DFT results

formula	symmetry	case	method	remark	highest-frequency Γ mode without LO–TO splitting [cm^-1]
cubic NaNdO6Ta2	No. 225	-	MACE-MPA-0 (machine-learned potential)	without LO-TO splitting	792
hexagonal As2CuZr2	No. 194	-	PET-OMat-S (machine-learned potential)	without LO-TO splitting	290
orthorhombic C14H8ClNO2	No. 19	under an applied pressure of 3 GPa	MACE-MPA-0+D3(BJ) (machine-learned potential)	doubtful: it relaxed to a cell whose proportions differ from the given one's by over 8%; without LO-TO splitting	3190
monoclinic Ga4GeSe3	No. 13	-	SevenNet-0 (machine-learned potential)	without LO-TO splitting	174
rhombohedral PbTe2Zn	No. 160	+2% (0001) biaxial strain	PET-OMat-S+D3(BJ) (machine-learned potential)	without LO-TO splitting	196
tetragonal Al4CuIr5	No. 123	-	MACE-MPA-0 (machine-learned potential)	without LO-TO splitting	395
monoclinic Al2Ga2N3Sb	No. 8	-	LDA	without LO-TO splitting	869
tetragonal GaMgZn	No. 107	-	PBEsol	without LO-TO splitting	253
tetragonal ordered Hf0.8Zr0.2Ag	No. 123	-	PET-OMat-S (machine-learned potential)	without LO-TO splitting	156
trigonal Al3As4Ga3P2	No. 156	-	GFN1-xTB (tight binding)	without LO-TO splitting	392
monoclinic C7H5Bi	No. 7	-	PET-OMAD-S+D3(BJ) (machine-learned potential)	without LO-TO splitting	3299
Ca2ZnSi	Fm-3m	-	PBEsol	without LO-TO splitting	219
half-Heusler TiCoAs	F-43m	-	PBEsol	without LO-TO splitting	294
tetragonal C3Ge5	No. 115	-	GFN1-xTB (tight binding)	without LO-TO splitting	631
Mo4Mn5CrNi2	C2/m	-	SevenNet-l3i5 (machine-learned potential)	without LO-TO splitting	335
tetragonal AsPt5Sc	No. 123	-	HISS	without LO-TO splitting	278
monoclinic IrSbTe	No. 14	-	PBEsol	without LO-TO splitting	228
triclinic C5H9NSe3S	No. 1	-	MACE-MPA-0+D3(BJ) (machine-learned potential)	without LO-TO splitting	3054
CF4	C2/c	at 4 GPa	PET-OMAD-S+D3(BJ) (machine-learned potential)	without LO-TO splitting	1274
Pt7Ni5	Pmm2	-	MEAM (force field)	without LO-TO splitting	246
trigonal NTi6Y2	No. 164	-	HSE06	without LO-TO splitting	580
ZrVTi2Si4	Pmmm	-	PET-OMat-S (machine-learned potential)	without LO-TO splitting	379
orthorhombic LaRuSi2	No. 63	-	PET-OMat-S (machine-learned potential)	without LO-TO splitting	348
rhombohedral Ga4IrRu3	No. 166	-	SevenNet-l3i5 (machine-learned potential)	without LO-TO splitting	200
MgCl2	-	sheet, +0.5% biaxial strain in its plane	PBEsol	without LO-TO splitting	392
monoclinic FePd3Pt3	No. 8	-	EAM (force field)	without LO-TO splitting	224
monoclinic Ni2Si4TiW	No. 10	-	PET-OMat-S (machine-learned potential)	without LO-TO splitting	423
monoclinic As7BiS12	No. 6	-	PET-OMat-S+D3(BJ) (machine-learned potential)	without LO-TO splitting	377
LaPtAlGe	Cmcm	-	MACE-MPA-0 (machine-learned potential)	without LO-TO splitting	282
hexagonal CoPdS2	No. 187	-	PBEsol	without LO-TO splitting	435
tetragonal NaSnTe2	No. 140	-	SevenNet-l3i5 (machine-learned potential)	without LO-TO splitting	135
tetragonal Ir4Ti3	No. 139	-	PET-OMat-S (machine-learned potential)	without LO-TO splitting	282